r2SCAN gives Ba4MnGa2S6F4 (Cmce) a me* along c of 2.0 m0 and an effective mass of electrons along the crystallographic b axis of 14 m0.